DFT results

C3Si2 [I41/amd] by HISS => mean density of states in a window of roughly ±0.2 eV centred on EF 0.106 states/eV per atom